Simulation summary

| Formula | Space group | System | Functional | Remark | Result |
|---|---|---|---|---|---|
| quartz (SiO2) | P3221 | substitutional B on the Si site adjacent to substitutional S on the O site, charge 0, C1 symmetry, local vibrational mode: the 2nd highest of 4 | RPBE at r2SCAN's lattice | its lab check passed, but had no case like this | ω_harm 1204 cm⁻¹ |
| diamond cubic Si | - | N on a lattice site adjacent to a N interstitial defect, charge 0, C2 symmetry, local vibrational mode: the 2nd highest of 4, shared by the defect's N and N | HSE06 at r2SCAN's lattice | - | harmonic frequency calculated in the 64-atom host supercell with one k-point 788 cm⁻¹ |
| (-111) facet of monoclinic HfO2 hydroxylated to 2.3 terminal and 2.3 bridging OH sites per nm² | - | loss peak (mostly the O-H stretch of OH bonded to two Hf) in the infrared difference spectrum (after less before, reacting groups only, field normal to the surface, 20 cm-1 line width) of the step O-H* + O-HfCl3* → (O)2HfCl2* + HCl (earlier: HfCl4 binds at O-H and loses Cl as HCl), cell covering 1.3 square nanometres | r2SCAN+rVV10 | such values missed their lab check in r2SCAN+rVV10; the product may have lower forms | harmonic vibrational wavenumber ν̃ 3787 cm⁻¹ |
| β-Si3N4(0001) with NH2 and NH coverages of 6.0 and 6.0 nm⁻² | - | gain peak (mostly the scissor of NH2 bonded to Si) in the infrared difference spectrum (after less before, reacting groups only, field normal to the surface, 20 cm-1 line width) of the step N-H* + Hf(MeCp)2Me(OMe) → N-Hf(MeCp)2(OMe)* + CH4, cell covering 1.5 square nanometres | r2SCAN+rVV10 | such values missed their lab check in r2SCAN+rVV10; the product may have lower forms | harmonic vibrational wavenumber ν̃ 1516 cm⁻¹ |